{"formula": "α-cristobalite SiO2(101) surface with 4.9 single silanol groups/nm²", "case": "reaction O-H* + Ti(NEtMe)4 → O-Ti(NEtMe)3* + HNEtMe (first ligand exchange), slab area 1.63 nm² per cell", "xc": "r²SCAN+rVV10", "remark": "the saddle covers only a later part of the step; charges from the smooth valence density", "Bader atomic charge on the reacting O centre at the saddle point [e]": -1.55, "Bader atomic charge on the reacting H centre at the saddle point [e]": 0.51, "Bader atomic charge on the reacting Ti centre at the saddle point [e]": 2.03, "Bader atomic charge on the reacting N centre at the saddle point [e]": -1.25}
{"formula": "hydroxylated anatase TiO2(001) surface with a terminal OH density of 4.7 nm⁻²", "case": "reaction O-H* + SiH3(NiPr2) → O-SiH3* + HNiPr2 (first ligand exchange), periodic surface cell, 1.28 nm²", "xc": "r²SCAN+rVV10", "remark": "the saddle covers only a later part of the step", "Bader net atomic charge on the reacting O atom, transition state [e]": -1.13, "Bader net atomic charge on the reacting H atom, transition state [e]": 0.46, "Bader net atomic charge on the reacting Si atom, transition state [e]": 2.87, "Bader net atomic charge on the reacting N atom, transition state [e]": -1.31}
{"formula": "hydroxylated hexagonal La2O3(0001), with 10.0 OH per nm²", "case": "reaction OH* + aniline → NHPh* + H2O (surface group's replacement), 1.20 nm² cell", "xc": "r²SCAN+rVV10", "remark": "the saddle covers only part of the step; the saddle may be that of another motion", "Bader net atomic charge on the reacting O atom, transition state [e]": -1.27, "Bader net atomic charge on the reacting N atom, transition state [e]": -1.25, "Bader net atomic charge on the reacting H atom, transition state [e]": 0.58}
{"formula": "clean (10-10) facet of wurtzite-phase ZnO", "case": "reaction ZnEt* → Zn* + Et* (further dissociation; following ZnEt2 → ZnEt* + Et*; the grafted Zn is bonded to one O of the surface), periodic surface cell, 1.34 nm²", "xc": "r²SCAN+rVV10", "Bader net atomic charge on the reacting O atom, transition state [e]": -1.25, "Bader net atomic charge on the reacting C atom, transition state [e]": -0.43}